Formula	Space group	Case	Method	Remark	Result
α-quartz SiO2	-	Ir incorporated on the Si sublattice, using elemental reference phases for the atomic chemical potentials	r2SCAN with HSE06 band edges	not converged with the cell's size; not checked against measurements	formation energy with Fermi level in mid gap 10.27 eV; most stable charge with Fermi level in mid gap 0.00 e
Ge(100)-(2×1), with one OH and one H on each dimer, and every OH on the same side of the row	-	Hf atom (in Cl3Hf; bonded to 3 Cl, and to 2 O of the surface) of the adsorbed product of the step O-H* + HfCl4 → O-HfCl3* + HCl, coverage 0.78 per nm²	r2SCAN on r2SCAN+rVV10 geometries	the product may have lower forms	Bader charge of Hf (ground state) 2.44 e
zinc-blende AlAs	-	migration of the P interstitial, path: the lowest for long-range travel, charge -1	r2SCAN	not checked against measurements	migration barrier 1.02 eV; migration volume (positive if pressure raises the barrier) 0.3 Å³; slope of the migration barrier with tensile biaxial strain in the (001) plane (minimum over orientations) -45 meV/%; slope of the migration barrier with tensile biaxial strain in the (001) plane (maximum over orientations) 85 meV/%; slope of the migration barrier with tensile strain under uniaxial stress along [110] (minimum over orientations) -66 meV/%; slope of the migration barrier with tensile strain under uniaxial stress along [110] (maximum over orientations) 93 meV/%
cubic Rh	Fm-3m, cubic	migration of the F interstitial, at 1 bar F2, assuming a dilute solution and no compound formation	PBEsol + harmonic transition-state theory on rescaled r2SCAN geometries and vibrations	not checked against measurements	log10 of the permeability in atoms/(m s) (100 °C) -37.2; log10 of the permeability in atoms/(m s) (400 °C) -12.8; log10 of the permeability in atoms/(m s) (800 °C) -1.4